| Formula | Space group | Functional | Result | lab value |
|---|---|---|---|---|
| Sc3SeS3 | Cc | r2SCAN | spin polarisation of the current, negative for the minority spin 0.00 %; lowest plasma frequency of any direction 2.66 eV; highest plasma frequency of any direction 3.32 eV; resistivity times mean free path 25.2 10⁻¹⁶ Ω m²; resistivity times mean free path, along the best axis 21.7 10⁻¹⁶ Ω m²; resistivity times mean free path, along the worst axis 32.2 10⁻¹⁶ Ω m² | - |
| Li2Ti3Pd2CuIn3 | #119 | HSEsol | net moment 0.00 μB per atom | - |
| RuSb2S | #14 | r2SCAN | energy of formation -0.30 eV per atom | - |
| BeSiSb2(1 0 2) | #122 | r²SCAN+rVV10 | surface energy 0.98 J/m² | - |
| Ta3B8 | #191 | r2SCAN | volume 9.6 Å³ per atom | - |
| Li2MgCd4SiTe8 | #119 | r²SCAN+rVV10 | shear modulus 11 GPa; Young's modulus 31 GPa | - |
| Sc8N7 | #225 | r2SCAN | density 4.16 g/cm³; energy above competing phases 14 meV/atom; cohesive energy 6.41 eV/atom; states at Fermi level 0.18 per eV per atom | - |
| RuO2(1 0 0) | #205 | r2SCAN | surface energy 1.75 J/m² | - |
| Ba3Bi4 | #43 | r²SCAN+rVV10 | net moment 0.00 μB per atom | - |
| AlSnPO6 | P312 | r2SCAN | calculated least direct gap 3.25 eV | - |
| La4O4TeSe | #65 | r²SCAN+rVV10 | bulk modulus 76 GPa | - |
| Ag2ZnSiS4 | #7 | HSE06 | calculated band gap 2.96 eV | band gap 3.28 eV (monoclinic, direct) |